First-principles data

DFT (PBE) gives a (010) slab of SnGeSb2Te5 [Cm] (film thickness 12.4 Å) an electron affinity of 3.96 eV.
r2SCAN meta-GGA gives the (11-20) surface of Al4PAs2Sb [R3m] (8.1 Å film) an electron affinity of 4.25 eV.
DFT-LDA gives a sheet of PTeAsSe2 [Cm] (1 layer) (remark: doubtful) an electron affinity of 4.38 eV.
PBE0@PBE gives a (11-20) slab of Ba2HF3 [R3m] (film thickness 8.7 Å) an electron affinity of 0.42 eV.
r2SCAN meta-GGA gives a (110) slab of MgO (film thickness 8.9 Å) an electron affinity of 2.23 eV. In experiments on MgO (rocksalt, Fm-3m), the electron affinity is 0.85 eV (300 K).
DFT-LDA predicts that a 2D form of 1T-HfS2 (1-layer-thick film) has an electron affinity of 5.41 eV.
r2SCAN meta-GGA predicts that a (110) slab of Na2S [Fm-3m] (film thickness 20.3 Å) has an electron affinity of 1.84 eV.
DFT (PBEsol) predicts that the (110) surface of cubic BAs [F-43m] (8.4 Å film) has an electron affinity of 4.84 eV.
r2SCAN meta-GGA gives a (110) slab of cubic diamond (C) (13.8 Å film with H-terminated surfaces) an electron affinity of 0.59 eV.
DFT (PBE) gives a 2D form of 3R-WS2 [R3m] (1-layer-thick film) an electron affinity of 3.89 eV.
DFT (PBEsol) predicts that a (010) slab of LaSbO4 [Pbcn] (film thickness 6.5 Å) has an electron affinity of 2.69 eV.
DFT (PBEsol) gives a (100) slab of ordered In0.5Ga0.5As [Pmn2_1] (film thickness 8.3 Å) an electron affinity of 3.94 eV.